formula & case & theory & remark & share of the mode's kinetic energy (on a C 1.38 Å from the defect's C, the higher in share of 2 such) & share of the mode's kinetic energy (on a C 1.33 Å from the defect's C) & share of the mode's kinetic energy (on a C 1.38 Å from the defect's C, the lower in share of 2 such) & share of the mode's kinetic energy (on a nearby C, the highest in share of 3 such) & share of the mode's kinetic energy (on a nearby C, the 2nd highest in share of 3 such) & share of the mode's kinetic energy (on the defect's C) \\
\hline
diamond (C) & C_i–As_C pair, charge -1, Cs symmetry, local vibrational mode: the 5th highest of 5 found about its light atoms, mostly of atoms other than the defect's C & r2SCAN & the defect has a further local mode, which wasn't calculated & 0.24 & 0.16 & 0.11 & 0.09 & 0.06 & 0.03 \\